At the PBEsol level, Sr2FeVO6 (P4/mmm) shows a density of states N(E) averaged over approximately EF ± 0.2 eV of 0.268 states/eV per atom, a spin polarization near the Fermi level of -32.71 % and a largest atomic spin magnetic moment of 2.674 Bohr magnetons.
At the PBE level, Co2PtPdSi2 (P-4m2) (+4.5% uniaxial strain along [001]) shows a density of states N(E) averaged over approximately EF ± 0.2 eV of 0.547 states/eV per atom, a strain-induced change in total energy of 19.88 meV atom⁻¹ and a uniaxial stress (tension positive) of 10.05 GPa.
According to LDA (VWN), Mn3PtNi2Sb3 (P3m1) has a density of states N(E) averaged over approximately EF ± 0.2 eV of 0.250 states/eV per atom, a spin polarization near the Fermi level of 93.12 % and a largest atomic spin magnetic moment of 3.592 Bohr magnetons.
According to PBE, MnP-type iron arsenide (Pnma) (remark: doubtful) has a density of states N(E) averaged over approximately EF ± 0.2 eV of 0.296 states/eV per atom.
At the LDA level, Zr2TiN3 (P-3m1) shows a density of states N(E) averaged over approximately EF ± 0.2 eV of 0.341 states/eV per atom.
According to LDA, TaNbW5Mo (R3m) (ε_biax = +1.6% in the (0001) plane) has a density of states N(E) averaged over approximately EF ± 0.2 eV of 0.407 states/eV per atom.
At the LDA level, RuPtNi2Ge4 (Pm) (-0.75% biaxial strain in the (010) plane) shows a density of states N(E) averaged over approximately EF ± 0.2 eV of 0.399 states/eV per atom and an average in-plane stress (σxx + σyy)/2 (tensile > 0) of -0.996 GPa.
According to r2SCAN, Pt2CuAl6 (P-3m1) (at 2 gigapascals) has a density of states N(E) averaged over approximately EF ± 0.2 eV of 0.325 states/eV per atom.
At the PBEsol level, HfCu (P-6m2) shows a density of states N(E) averaged over approximately EF ± 0.2 eV of 0.948 states/eV per atom and an average Fermi velocity of 3.249 10⁵ m/s.
At the SCAN level, AuInSe2 (P3m1) shows a density of states N(E) averaged over approximately EF ± 0.2 eV of 0.173 states/eV per atom and an average Fermi velocity of 3.060 10⁵ m/s.
According to r2SCAN, Nb2Cr2CN (P4mm) has a density of states N(E) averaged over approximately EF ± 0.2 eV of 0.405 states/eV per atom.
According to PBEsol, MoGeSi (I4mm) (+1.5% axial strain in the [001] direction) has a density of states N(E) averaged over approximately EF ± 0.2 eV of 0.157 states/eV per atom, an average Fermi velocity of 4.374 10⁵ m/s, a strain-induced change in total energy of 3.668 meV atom⁻¹ and a uniaxial stress (tension positive) of 5.466 GPa.
According to r2SCAN, NbMoPt6 (P-6m2) (+1% axial strain in the [0001] direction) has a density of states N(E) averaged over approximately EF ± 0.2 eV of 0.519 states/eV per atom, a strain-induced change in total energy of 1.522 meV atom⁻¹ and a uniaxial stress (tension positive) of 3.240 GPa.
According to optB86b-vdW, PtNiSi2 (Pmc2_1) (at 5 gigapascals) has a density of states N(E) averaged over approximately EF ± 0.2 eV of 0.231 states/eV per atom.
At the LDA level, Ag3Cu3Sn2 (Amm2) (ε_biax = -1.6% in the (001) plane) shows a density of states N(E) averaged over approximately EF ± 0.2 eV of 0.257 states/eV per atom.
According to PBEsol, Ti2CN (R-3m) (lattice fixed to that of Zr2CN) has a density of states N(E) averaged over approximately EF ± 0.2 eV of 0.450 states/eV per atom and an average Fermi velocity of 4.673 10⁵ m/s.
At the r2SCAN level, AgLiTa2S6 (Cmmm) (at 4.5 gigapascals) shows a density of states N(E) averaged over approximately EF ± 0.2 eV of 0.150 states/eV per atom.
According to SCAN, TaTiC2 (P4/mmm) (+1.6% axial strain in the [100] direction) has a density of states N(E) averaged over approximately EF ± 0.2 eV of 0.281 states/eV per atom and an average Fermi velocity of 7.396 10⁵ m/s.
According to PBE, PbTiN2 (P-6m2) has a density of states N(E) averaged over approximately EF ± 0.2 eV of 0.726 states/eV per atom, an average Fermi velocity of 2.893 10⁵ m/s, a spin polarization near the Fermi level of 46.60 % and a largest atomic spin magnetic moment of 0.722 Bohr magnetons.
According to PBE, VMoN2 (P-3m1) (ε_biax = +2.4% in the (0001) plane) has a density of states N(E) averaged over approximately EF ± 0.2 eV of 0.496 states/eV per atom and an average Fermi velocity of 4.589 10⁵ m/s.
At the PBE level, Fe6CoPt (P4/mmm) (-1% uniaxial strain along [110]) shows a density of states N(E) averaged over approximately EF ± 0.2 eV of 0.608 states/eV per atom, a spin polarization near the Fermi level of -45.12 %, a largest atomic spin magnetic moment of 2.750 Bohr magnetons, a strain-induced change in total energy of 0.581 meV atom⁻¹ and a uniaxial stress (tension positive) of -1.396 GPa.
At the r2SCAN level, Ta2WMoP4 (Pmm2) (-1% axial strain in the [100] direction) shows a density of states N(E) averaged over approximately EF ± 0.2 eV of 0.426 states/eV per atom, a strain-induced change in total energy of 1.193 meV atom⁻¹ and a uniaxial stress (tension positive) of -2.537 GPa.
According to PBEsol, Fe4PtNi3 (Cmmm) (+2% axial strain in the [010] direction) has a density of states N(E) averaged over approximately EF ± 0.2 eV of 0.648 states/eV per atom, a spin polarization near the Fermi level of -47.17 % and a largest atomic spin magnetic moment of 2.702 Bohr magnetons.
According to PBEsol, ZrNbCu2 (Amm2) has a density of states N(E) averaged over approximately EF ± 0.2 eV of 0.918 states/eV per atom and an average Fermi velocity of 1.996 10⁵ m/s.